amorphous In-Ga-Zn oxide (In:Ga:Zn = 4:1:1), In atom (bonded to 6 O; 3.94 Å from the defect) at interstitial H (charge +1; as a hydroxyl; nearest metals Zn at 2.3 Å, Ga at 2.5 Å, In at 2.6 Å, In at 3.4 Å and In at 3.4 Å) by r2SCAN (remark: such values missed their lab check, which had only other elements; a learned potential made the glass; includes a lasting rearrangement of the glass) => quadrupole coupling C_Q of ¹¹⁵In -231 MHz, field-gradient asymmetry η 0.66
amorphous In-Ga-Zn oxide (In:Ga:Zn = 1:3:6), In atom (bonded to 5 O; 3.81 Å from the defect) at an O vacancy with one H 4.2 Å away (charge -1; as H on metal; the missing O was bonded to 1 Ga and 3 Zn; the metals nearest to the vacant site are Zn at 1.4 Å, Zn at 1.4 Å, Zn at 1.6 Å, Zn at 3.4 Å and Zn at 3.4 Å) by HSE06 on r2SCAN geometries (remark: such values missed their lab check, which had only other elements; a learned potential made the glass; metals trap two of the electrons, and in HSE06 such forms are almost never as stable as charge +1) => quadrupole coupling C_Q of ¹¹⁵In 227 MHz
amorphous In2O3, In atom (bonded to 4 O at 1.99 to 2.15 Å), defect-free, quenched sample 7 by r2SCAN (remark: such values missed their lab check, which had only other elements; a learned potential made the glass) => quadrupole coupling C_Q of ¹¹⁵In 297 MHz, field-gradient asymmetry η 0.74
amorphous oxide with a metal composition of In:Ga:Zn = 2:1:3, In atom (with a share of the trapped electrons; neighbours O at 2.06, 2.19, 2.30 and 2.64 Å; nearest metal In at 2.73 Å; 1.56 Å from the defect) at an O vacancy with one H 2.2 Å away (charge -1; as H on metal; the missing O was bonded to 1 Ga and 2 Zn; the metals nearest to the vacant site are In at 1.6 Å, In at 1.8 Å, Ga at 2.5 Å, Zn at 2.6 Å and Zn at 3.2 Å) by LAK on r2SCAN geometries (remark: such values missed their lab check, which had only other elements; a learned potential made the glass; the structure isn't a minimum in HSE06; metals trap two of the electrons, and in HSE06 such forms are almost never as stable as charge +1; includes a lasting rearrangement of the glass) => quadrupole coupling C_Q of ¹¹⁵In 339 MHz, field-gradient asymmetry η 0.89
amorphous indium zinc oxide with an atomic In:Zn ratio of 2:1, In atom (bonded to 5 O; 3.49 Å from the defect) at an O vacancy (charge +2; the missing O was bonded to 3 In; nearest metals In at 2.0 Å, In at 2.5 Å, In at 3.4 Å, In at 3.5 Å and In at 3.7 Å) by r2SCAN (remark: such values missed their lab check, which had only other elements; a learned potential made the glass) => quadrupole coupling C_Q of ¹¹⁵In -124 MHz, field-gradient asymmetry η 0.39
amorphous indium gallium oxide with an atomic In:Ga ratio of 2:1, In atom (with a share of the trapped electrons; neighbours O at 2.10, 2.18 and 2.40 Å; H at 2.11 Å; nearest metal In at 2.82 Å; 1.4 Å from the defect) at an O vacancy with one H 2.6 Å away (charge -1; as H on metal; the missing O was bonded to 2 In and 1 Ga; the metals nearest to the vacant site are In at 1.4 Å, In at 1.9 Å, Ga at 2.2 Å, In at 3.4 Å and In at 3.4 Å) by r2SCAN (remark: such values missed their lab check, which had only other elements; a learned potential made the glass; metals trap two of the electrons, and in HSE06 such forms are almost never as stable as charge +1) => quadrupole coupling C_Q of ¹¹⁵In -349 MHz, field-gradient asymmetry η 0.53
amorphous oxide with a metal composition of In:Ga:Zn = 3:2:1, In atom (bonded to 6 O at 2.10 to 2.26 Å), defect-free quenched configuration #7 by HSE06 on r2SCAN geometries (remark: such values missed their lab check, which had only other elements; a learned potential made the glass) => quadrupole coupling C_Q of ¹¹⁵In 174 MHz
amorphous In-Ga-Zn oxide (In:Ga:Zn = 10:1:1), In atom (bonded to 6 O; 3.84 Å from the defect) at interstitial H (charge +1; as a hydroxyl; nearest metals In at 2.6 Å, Ga at 2.7 Å, In at 2.7 Å, In at 3.3 Å and In at 3.4 Å) by LAK on r2SCAN geometries (remark: such values missed their lab check, which had only other elements; a learned potential made the glass; includes a lasting rearrangement of the glass) => quadrupole coupling C_Q of ¹¹⁵In -204 MHz
non-crystalline InGaZnO<sub>4</sub> formed by cooling at 3 kelvin per picosecond, In atom (bonded to 6 O; 3.79 Å from the defect) at an O vacancy holding one H (charge -1; as H on metal; the missing O was bonded to 3 Ga; nearest metals Ga at 1.7 Å, Ga at 2.0 Å, Ga at 2.2 Å, Ga at 3.0 Å and Zn at 3.3 Å) by HSE06 on r2SCAN geometries (remark: such values missed their lab check, which had only other elements; a learned potential made the glass; metals trap two of the electrons, and in HSE06 such forms are almost never as stable as charge +1) => quadrupole coupling C_Q of ¹¹⁵In 219 MHz
amorphous indium zinc oxide with an atomic In:Zn ratio of 5:1, In atom (bonded to 4 O and 1 H; to 5 O without the defect; 1.94 Å from the defect) at an O vacancy holding one H (charge +1; as H on metal; the missing O was bonded to 3 In; nearest metals In at 1.9 Å, In at 2.0 Å, In at 2.1 Å, Zn at 3.5 Å and In at 3.5 Å) by r2SCAN (remark: such values missed their lab check, which had only other elements; a learned potential made the glass) => quadrupole coupling C_Q of ¹¹⁵In -170 MHz, field-gradient asymmetry η 0.74
amorphous In-Ga-Zn oxide (In:Ga:Zn = 5:1:6), In atom (bonded to 5 O; 3.64 Å from the defect) at interstitial H (charge +1; as a hydroxyl; nearest metals Zn at 2.4 Å, In at 2.5 Å, In at 2.6 Å, In at 2.7 Å and In at 3.0 Å) by r2SCAN (remark: such values missed their lab check, which had only other elements; a learned potential made the glass; the structure isn't a minimum in HSE06) => quadrupole coupling C_Q of ¹¹⁵In 234 MHz, field-gradient asymmetry η 0.79
amorphous oxide with a metal composition of In:Ga:Zn = 2:3:1, In atom (bonded to 5 O; 2.74 Å from the defect) at interstitial H (charge +1; as a hydroxyl; nearest metals Ga at 2.6 Å, Zn at 2.6 Å, In at 2.7 Å, In at 2.7 Å and In at 2.7 Å) by HSE06 on r2SCAN geometries (remark: such values missed their lab check, which had only other elements; a learned potential made the glass; the structure isn't a minimum in HSE06; includes a lasting rearrangement of the glass) => quadrupole coupling C_Q of ¹¹⁵In 247 MHz
amorphous oxide with a metal composition of In:Ga:Zn = 3:1:1, In atom (bonded to 6 O; 3.11 Å from the defect) at an O vacancy holding two H (charge +2; as one H on metal and a hydroxyl; the missing O was bonded to 3 In and 1 Zn; nearest metals In at 2.1 Å, In at 2.2 Å, Zn at 2.7 Å, In at 2.7 Å and Zn at 2.9 Å) by HSE06 on r2SCAN geometries (remark: such values missed their lab check, which had only other elements; a learned potential made the glass) => quadrupole coupling C_Q of ¹¹⁵In -149 MHz
amorphous In-Ga oxide (In:Ga = 3:1), In atom (bonded to 6 O at 2.11 to 2.29 Å) (the higher in coupling of 2 such), defect-free, quenched sample 5 by HSE06 on r2SCAN geometries (remark: such values missed their lab check, which had only other elements; a learned potential made the glass; the sign means little, as η is near 1) => quadrupole coupling C_Q of ¹¹⁵In -161 MHz
amorphous In-Ga oxide (In:Ga = 1:1), In atom (bonded to 4 O; 3.31 Å from the defect) at an O vacancy with one H 3.4 Å away (charge -1; as H on metal; the missing O was bonded to 3 In and 1 Ga; the metals nearest to the vacant site are In at 1.5 Å, In at 2.0 Å, Ga at 2.2 Å, In at 3.3 Å and Ga at 3.6 Å) by r2SCAN (remark: such values missed their lab check, which had only other elements; a learned potential made the glass; metals trap two of the electrons, and in HSE06 such forms are almost never as stable as charge +1) => quadrupole coupling C_Q of ¹¹⁵In 417 MHz, field-gradient asymmetry η 0.57
amorphous In-Zn oxide (In:Zn = 1:2), In atom (bonded to 6 O at 2.11 to 2.27 Å) (the lower in coupling of 2 such), defect-free, quenched sample 3 by r2SCAN (remark: such values missed their lab check, which had only other elements; a learned potential made the glass; the sign means little, as η is near 1) => quadrupole coupling C_Q of ¹¹⁵In 61 MHz, field-gradient asymmetry η 0.95
amorphous oxide with a metal composition of In:Ga:Zn = 1:2:1, In atom (bonded to 4 O and 1 H; to 5 O without the defect; 2.26 Å from the defect) at an O vacancy holding one H (charge +1; as H on metal; the missing O was bonded to 2 In and 1 Ga; nearest metals Ga at 1.9 Å, In at 2.3 Å, In at 2.3 Å, Zn at 3.0 Å and In at 3.7 Å) by HSE06 on r2SCAN geometries (remark: such values missed their lab check, which had only other elements; a learned potential made the glass) => quadrupole coupling C_Q of ¹¹⁵In -296 MHz
amorphous indium gallium oxide with an atomic In:Ga ratio of 1:5, In atom (neighbours O at 2.12, 2.14, 2.14, 2.16, 2.22 and 2.43 Å; nearest metal Ga at 3.09 Å; 3.91 Å from the defect) at interstitial H (charge +1; as a hydroxyl; nearest metals Ga at 2.5 Å, Ga at 2.6 Å, In at 2.8 Å, Ga at 2.8 Å and Ga at 2.8 Å) by r2SCAN (remark: such values missed their lab check, which had only other elements; a learned potential made the glass; includes a lasting rearrangement of the glass) => quadrupole coupling C_Q of ¹¹⁵In 281 MHz, field-gradient asymmetry η 0.02
amorphous oxide with a metal composition of In:Ga:Zn = 2:1:2, In atom (bonded to 4 O; 3.82 Å from the defect) at an O vacancy (charge 0; the missing O was bonded to 1 In, 1 Ga and 1 Zn; nearest metals Ga at 1.7 Å, Zn at 1.8 Å, Zn at 2.6 Å, In at 2.9 Å and Ga at 3.7 Å) by HSE06 on r2SCAN geometries (remark: such values missed their lab check, which had only other elements; a learned potential made the glass) => quadrupole coupling C_Q of ¹¹⁵In 224 MHz
amorphous In-Ga-Zn oxide (In:Ga:Zn = 1:4:1), In atom (bonded to 6 O; 3.88 Å from the defect) at an O vacancy holding one H (charge -1; as H on metal; the missing O was bonded to 3 Ga; nearest metals Ga at 1.7 Å, Ga at 1.7 Å, Ga at 1.7 Å, Ga at 3.5 Å and Ga at 3.7 Å) by LAK on r2SCAN geometries (remark: such values missed their lab check, which had only other elements; a learned potential made the glass; metals trap two of the electrons, and in HSE06 such forms are almost never as stable as charge +1) => quadrupole coupling C_Q of ¹¹⁵In 129 MHz
amorphous oxide with a metal composition of In:Ga:Zn = 5:1:3, In atom (with a share of the trapped electrons; neighbours O at 2.12, 2.14 and 2.16 Å; nearest metal Zn at 2.54 Å; 2.86 Å from the defect) at interstitial H (charge -1; as a hydroxyl; nearest metals Zn at 2.3 Å, In at 2.6 Å, Ga at 2.8 Å, In at 2.9 Å and Zn at 3.0 Å) by r2SCAN (remark: such values missed their lab check, which had only other elements; a learned potential made the glass; it may ionize in a larger cell; metals trap two of the electrons, and in HSE06 such forms are almost never as stable as charge +1) => quadrupole coupling C_Q of ¹¹⁵In 314 MHz, field-gradient asymmetry η 0.72
amorphous indium zinc oxide with an atomic In:Zn ratio of 1:5, In atom (bonded to 5 O; to 6 O without the defect; 2.39 Å from the defect) at an O vacancy holding one H (charge +1; as H on metal; the missing O was bonded to 2 In and 2 Zn; nearest metals Zn at 2.0 Å, In at 2.2 Å, Zn at 2.3 Å, In at 2.4 Å and In at 2.8 Å) by HSE06 on r2SCAN geometries (remark: such values missed their lab check, which had only other elements; a learned potential made the glass) => quadrupole coupling C_Q of ¹¹⁵In 168 MHz
amorphous In-Zn oxide (In:Zn = 1:1), In atom (bonded to 6 O; 3.35 Å from the defect) at an O vacancy with one H 2.2 Å away (charge -1; as H on metal; the missing O was bonded to 2 In and 1 Zn; the metals nearest to the vacant site are In at 1.6 Å, In at 1.8 Å, Zn at 2.3 Å, In at 3.2 Å and In at 3.3 Å) by HSE06 on r2SCAN geometries (remark: such values missed their lab check, which had only other elements; a learned potential made the glass; the structure isn't a minimum in HSE06; it may ionize in a larger cell; metals trap two of the electrons, and in HSE06 such forms are almost never as stable as charge +1) => quadrupole coupling C_Q of ¹¹⁵In -171 MHz
amorphous indium gallium oxide with an atomic In:Ga ratio of 1:2, In atom (bonded to 5 O; to 6 O without the defect; 3.90 Å from the defect) at interstitial H (charge -1; as H on metal; nearest metals Ga at 1.5 Å, Ga at 2.8 Å, Ga at 3.0 Å, Ga at 3.3 Å and In at 3.4 Å) by r2SCAN (remark: such values missed their lab check, which had only other elements; a learned potential made the glass; usually not the lowest form at this charge) => quadrupole coupling C_Q of ¹¹⁵In 299 MHz, field-gradient asymmetry η 0.24